hexagonal Mo₂VWS₈ (space group P6̄m2)
functional: r2SCAN+D3(BJ)
lowest optical phonon at the zone centre (negative if imaginary): 21.12 cm⁻¹